Calculated properties

cyclo[C(CHC)CHCHCHCH] adsorbed on Ru(10-11); r²SCAN+rVV10//rev-vdW-DF2 (remark: the same calculation in rev-vdW-DF2 missed its lab check); ΔEf [CH4(g)/H2(g) reference] 5.92 eV
O2 interstitial in amorphous InGaZnO4 with a low mass density of 4.75 g cm⁻³, at a void-edge site hosting molecular O2 (S = 1) at q = 0, neither O coordinated to a metal, EF = EC, O2 gas reference; HISS (remark: a learned potential made the glass; not checked against measurements, and a related check on crystals missed; without dispersion; one site in one model; includes a lasting rearrangement of the glass); formation energy in charge state -2 -1.02 eV
BH2 adsorbed on the Rh(111) surface precovered with 7.0 × 10^14 Cl atoms/cm², periodic surface cell of 1.01 square nanometres; optB88-vdW//rev-vdW-DF2 (remark: the same calculation in rev-vdW-DF2 missed its lab check on clean surfaces); ΔEf [BH3(g)/H2(g) reference] -1.37 eV; adsorption energy penalty vs. the clean surface (positive = weaker binding) 0.75 eV
adsorbed CH on Mo(111); r²SCAN+rVV10//rev-vdW-DF2 (remark: the same calculation in rev-vdW-DF2 missed its lab check); ΔEf [CH4(g)/H2(g) reference] 0.63 eV